HSE03 gives HfZrSi2O8 (I-4m2) a theoretical E_gap of 6.4 eV. GW (G0W0 from PBE) gives WMoO4 (Cm) (at a pressure of 4.5 GPa) a theoretical E_gap of 1.5 eV. HSE06@PBE predicts that SiP2O7 (P63/m) ((0001) in-plane biaxial strain of +1.5%) has a theoretical E_gap of 8.0 eV. GGA-PBE gives InSb (P4/mmm) a theoretical E_gap of 0.0 eV. Measurements on InSb (sphalerite, F-43m) find a band gap of 0.17 eV (300 K, direct).